{"compound": "the gas-phase reaction CdMe2 + H2O → CdMe(OH) + CH4", "method": "PBE0-D3(BJ)", "remark": "not checked against measurements", "reaction enthalpy at 298 K [kJ mol⁻¹]": -39.7, "reaction entropy at 298 K and 1 bar [J/(mol K)]": 7}